Mg2Sn2Se3Te (Cm) by AM05 -> energy of formation -0.73 eV per atom
intermetallic Rh2InSn (P4/mmm) by DFT-LDA -> energy of formation -0.41 eV per atom